Simulation summary

With r2SCAN+rVV10, we obtain for a 5-layer stack of WS2 in AbA CaC AbA BcB CbC stacking (site order: bottom to top, uppercase = anion) (remark: not checked against measurements) a theoretical Eg of 1.24 eV.
Calculations on a Re-on-Ga substitution in wurtzite GaN (lowest-energy configuration for each charge state) with HSE06 hybrid DFT (remark: not checked against measurements) yield a thermodynamic transition level ε(+1/0) relative to the valence band maximum at a hydrostatic volumetric strain of -1.5% of 2.859 eV, a thermodynamic transition level ε(+1/0) relative to the valence band maximum at a hydrostatic volumetric strain of +1.5% of 2.856 eV, a (+1/0) charge transition level above the VBM at -2% biaxial strain in the (001) plane of 2.810 eV, a (+1/0) charge transition level above the VBM at +2% biaxial strain in the (001) plane of 2.771 eV, a defect level E(+1/0) − Ev in the most stable orientation, uniaxially stressed along [100] to -1% strain of 2.818 eV and a defect level E(+1/0) − Ev in the most stable orientation, uniaxially stressed along [100] to +1% strain of 2.838 eV.
Calculations on gaseous BaF2 (name: barium difluoride) with ωB97M-V without VV10//ωB97X-D3(BJ) (remark: not checked against measurements) yield a mean static electronic polarisability of 4.64 Å³.
With r2SCAN+rVV10, we obtain for a 6-atom W cluster on bare α-MoO3(010) (remark: this method missed its lab check; reactions weren't searched for, so a lower one may exist) an energy of the surface-bond-breaking configuration relative to the lowest-energy intact configuration of -3.94 eV.
Calculations on the reaction N-H* + Ru(EtCp)2 → N-Ru(EtCp)* + EtCpH (Ru(EtCp)2 = bis(ethylcyclopentadienyl)ruthenium) at a full inhibitor layer of pivalic acid (bound by tBuCOOH + NH2* → C5H9O2* + NH3; 3.4 per nm²) on a-Si₃N₄ with 4.3 NH₂/nm² and 4.3 NH/nm² (A = 1.16 nm², P = 10 Pa) with transition-state theory on ωB97M-V//r2SCAN+rVV10 (remark: not checked against measurements; a structure isn't fully relaxed; from a constrained structure, not a true saddle; its edge-sharing tetrahedra may be unusually reactive; one patch of a glass that a learned potential made; the slab has a lower form; with estimated vibrations) yield a log10 k_fwd (k_fwd in s⁻¹, adsorbed reactant) at 250 °C of -82.4.
With r2SCAN ΔSCF on r2SCAN+rVV10 geometries, we obtain for a Hf atom (in Br2HHfO; bonded to O and 2 Br, and to 2 O of the surface) of the adsorbed product of the step O-HfBr3* + H2O → O-HfBr2(OH)* + HBr (earlier: HfBr4 binds at O-H and loses Br as HBr) on low-cristobalite SiO₂ (101) facet terminated by single silanols at 4.9/nm² (0.61 nm⁻² coverage) (remark: not checked against measurements; the product may have lower forms; less sure for a transition metal in a compound) a Hf 4f7/2 binding energy shift relative to Hf bonded to 4 Br in gas-phase HfBr₄ of -1.33 eV, a Hf 4f7/2 binding-energy shift excluding final-state relaxation, relative to Hf coordinated to 4 Br in gaseous HfBr₄ of -1.16 eV and a Hf 4f7/2 BE shift due to final-state effects, referenced to Hf with 4 bonded Br neighbors in HfBr₄ vapor of -0.17 eV.
Calculations on the dissociation step cyclo[CH₂CHCHCHCHCH]_ads → C₆H₆_ads + H_ads on the Mo(321) slab with rev-vdW-DF2 yield a d(C–H) at the transition state for the bond being cleaved of 1.45 Å, an imaginary frequency of the transition state (magnitude, rigid slab) of 918 cm^-1, a q_Bader(ads) at the TS of -1.06 e and a ZPE correction to the forward barrier of -0.13 eV.
With DD-PBE0 on HSE06 geometries, we obtain for a W-on-Hf substitution in monoclinic HfO₂ (P2₁/c) (charge -2, spin 1, about C1 symmetry, nucleus: W with 6 O at 2.03 to 2.36 Å, part of the defect and with the most spin) (remark: this charge is never the stable one) a Voronoi spin population of the atom of 1.544 electrons.